Calculated properties

1. C15H10O6Zn [P2/c]: r2SCAN+rVV10 Bader partial charge averaged over Zn sites 1.43 e, Bader partial charge averaged over H sites 0.20 e, Bader partial charge averaged over C sites 0.27 e, Bader partial charge averaged over O sites -1.25 e
2. ZnInGa6 [P4/mmm]: r2SCAN meta-GGA electric field gradient Vzz at Zn -0.60 ×10²¹ V/m², Zn quadrupolar asymmetry parameter ηQ 0.00, absolute value of the nuclear quadrupole coupling constant of zinc 1.77 MHz, highest nuclear quadrupole resonance frequency of zinc 0.530 MHz, electric field gradient Vzz at In 1.64 ×10²¹ V/m², In quadrupolar asymmetry parameter ηQ 0.00